Task: estimate the PBEsol ΔSCF on r2SCAN geometries result for an Al atom (bonded to 3 O at 1.76 to 1.81 Å and 1 N at 1.87 Å; bonded to the added N; 3.1 Å into the amorphous Al2O3 from the electrode's outer plane) at interstitial N (1.3 Å outside the electrode's outer plane) in a stack of amorphous Al2O3 between Mo(110) electrodes with 6.2 more O per nm² (remark: atoms' shifts narrowly missed their lab check; one small model of the interface; the stack has a lower, rebuilt form; includes a wider rearrangement of the stack; the frozen core made Al's shifts 12% off in test molecules).
Answer: Al 2p core-level shift relative to the same atom in the defect-free structure -0.77 eV, contribution of initial-state effects to the aluminum 2p XPS shift compared with the same atom without the defect -0.66 eV and ΔEB^final(Al 2p), screening term only, vs. the same atom without the defect -0.11 eV

Q: What does r2SCAN+rVV10 give for a C atom (bonded to 4 C) of intact adsorbed tBuCOOH on clean TiN(100) (surface concentration Γ = 0.86 nm⁻²) (remark: at best metastable, as a reacted form is lower)?
A: The C-C bond length (min) is 1.53 Å, the longest C-C bond distance is 1.55 Å and the height z (z = 0 at the top heavy atom of the adsorbate-free surface) is 2.9 Å.